Calculated properties

PdGeBi (space group C2/m, #12), (100) surface, film thickness 8.8 Å / LDA / WF 4.5 eV
Pd4Pt2La2B (space group I4/mmm, #139) / HISS / density of electronic states g(E) within roughly 0.4 eV on either side of the Fermi level 0.268 states/eV per atom
TiZr5C6 (space group C2/m, #12), (100) surface, film thickness 20.8 Å / r²SCAN / γ_surf 1.6 J/m^2
GaInScN3 (space group P3m1, #156) / GGA-PBEsol / theoretical maximum bandgap in the neighbourhood of the Fermi energy 0.885 eV / theoretical energy gap between occupied and unoccupied states 0.885 eV